When the (10-10) surface of TaNi₃ in P6₃/mmc (8.8 Å slab) is calculated with r²SCAN+rVV10, the vacuum work function is 4.7 eV.
When the (100) surface of BaZnIn3 in I4mm (4.7 Å film) is calculated with r²SCAN+rVV10, the vacuum work function is 3.7 eV.
When the (001) surface of V₂Rh₃ in Immm (20.6 Å slab) is calculated with HSE, the vacuum work function is 3.9 eV.
When the (110) surface of WPt₂Cu in P4/mmm (7.8 Å slab) is calculated with GGA-PBEsol, the vacuum work function is 5.1 eV.
When a (010) surface slab of BaAg (~10 Å thick, outermost Ag replaced by Au) is calculated with r²SCAN, the vacuum work function is 2.4 eV.
When the (11-20) surface of Ir2Rh7 in P-31m (9.3 Å film) is calculated with DFT-LDA, the vacuum work function is 5.0 eV.
We ran GGA-PBEsol on the (11-20) surface of Mg6Pd2Cu in P-3m1 (6.9 Å film) and found that its vacuum work function is 3.9 eV.
When the (010) surface of Hf2Zr3Rh3 in Immm (11.7 Å film) is calculated with HSE, the vacuum work function is 4.0 eV.
We ran GGA-PBEsol on the (101) surface of NaFeP in P4/nmm (9.8 Å film) and found that its vacuum work function is 4.1 eV.
When the (100) surface of ZrCuGa in Pnma (12.9 Å slab) is calculated with r²SCAN+SOC, the vacuum work function is 4.7 eV.
When the (101) surface of Zr4Ag in I4/mmm (9.4 Å film) is calculated with HSE, the vacuum work function is 3.3 eV.
When the (0001) surface of V2WMo2 in R-3m (17.7 Å film) is calculated with DFT-LDA, the vacuum work function is 4.2 eV.
When the (100) surface of Mg₈Bi in I4/mmm (14.6 Å slab) is calculated with MS-PBEl, the vacuum work function is 3.4 eV.
When the (100) surface of WRhPtNi in I-4m2 (9.5 Å slab) is calculated with GGA-PBEsol, the vacuum work function is 5.2 eV.
When a (10-10) surface slab of Hf₂Co₃Ge (slab thickness of about 9 Å, indexed in the ordered cell, Co atoms nearest the surface replaced with Cu) is calculated with GGA-PBEsol, the vacuum work function is 4.2 eV.
When the (001) surface of LaNi₄In₆ in I-42m (4.7 Å slab) is calculated with GGA-PBEsol, the vacuum work function is 4.2 eV.
When the (110) surface of Sc₂FePt in P4/mmm (11.2 Å slab) is calculated with HSE, the vacuum work function is 3.7 eV.
We ran r²SCAN on a two-dimensional crystal of WVS₄ in Pmma (number of layers: 1) and found that its vacuum work function is 6.0 eV.
When the (0001) surface of ordered W₀.₆Mo₀.₄ in R-3m (9.1 Å slab) is calculated with GGA-PBEsol, the vacuum work function is 4.2 eV.
When the (0001) surface of Pt₂Au in P-3m1 (20.9 Å slab) is calculated with WC, the vacuum work function is 6.1 eV.
We ran r²SCAN on the (010) surface of Zr₅CN₄ in Immm (9.1 Å slab) and found that its vacuum work function is 2.2 eV.
When the (111) surface of CoPt₃ in Pm-3m (6.6 Å slab) is calculated with HSE, the vacuum work function is 5.2 eV.
We ran HSE on a (110) surface slab of GdPdBi (~12 Å thick, outermost Gd replaced by Y) and found that its vacuum work function is 3.6 eV.
We ran r²SCAN on the (110) surface of MnIr₄ in I4/m (12.7 Å slab) (remark: not the ground state) and found that its vacuum work function is 5.2 eV.
When a two-dimensional crystal of TaCoTe₂ in P2₁/c (number of layers: 1) is calculated with r²SCAN+rVV10, the vacuum work function is 4.5 eV.
When the (100) surface of CaZn2GaSi in I-4m2 (6.0 Å film) is calculated with GGA-PBEsol, the vacuum work function is 4.0 eV.
When the (001) surface of copper diphosphide in P2₁/c (3.4 Å slab) is calculated with GGA-PBEsol, the vacuum work function is 5.3 eV.
We ran GGA-PBEsol on the (001) surface of Pd₃AsSe in C2/m (19.2 Å slab) and found that its vacuum work function is 4.9 eV.
When the (110) surface of TiCu₂Ga in Fm-3m (8.4 Å slab) is calculated with r²SCAN+D3(BJ)-ATM, the vacuum work function is 4.7 eV.
When a two-dimensional crystal of tin sesquiselenide in P-3m1 (2 ML) is calculated with r²SCAN+D3(BJ), the vacuum work function is 5.0 eV.
When a two-dimensional crystal of ordered Hf₀.₇₅Zr₀.₂₅Se₀.₂₅Te₁.₇₅ in Cm (2 ML) is calculated with r²SCAN+D3(BJ), the vacuum work function is 4.9 eV.
We ran GGA-PBEsol on the (10-10) surface of Sc₂ZrAl₆ in P6/mmm (13.3 Å slab) and found that its vacuum work function is 4.3 eV.